DFT results

When In₂O₃ (space group Ia3̄) (bixbyite-type, (011)[100] shear, remaining stresses relaxed) is calculated with HSE06 on r2SCAN geometries (remark: on a coarse k-mesh that may miss the band edges), the band gap (at r2SCAN's highest stress) is 2.09 eV.